{"compound": "pristine α-Al₂O₃(0001)", "system": "surface Al atom (bonded to 3 O, and to Cl of the adsorbate; 0.5 Å above the adsorbate-free surface's top heavy atom; one of 2 alike) beside the adsorbed product of the step HfCl3* → HfCl2* + Cl* (earlier: HfCl4 dissociates at its bond to Cl), coverage 0.73 per nm²", "method": "r²SCAN ΔSCF on r²SCAN+rVV10 geometries", "remark": "its lab check passed, but had no case like this; its calibration, in a metal, may not carry over; the product may have lower forms", "core-level Al 2p3/2 binding energy (from the vacuum level of the adsorbate-free surface, calibrated to one measured line) [eV]": 77.99}